1. pyrochlore Y$_{2}$Ti$_{2}$O$_{7}$: revTPSS energy of formation -3.39 eV per atom [experiment: formation enthalpy -3.65 eV/atom (298 K)]
2. K2Mg(CO3)2 [R-3m]: r²SCAN+D4 energy of formation -2.09 eV per atom
3. MnGeO3 [Pbca]: r²SCAN+rVV10 energy of formation -1.93 eV per atom
4. HgIn2Te4 [I-42m]: r²SCAN0 energy of formation -0.51 eV per atom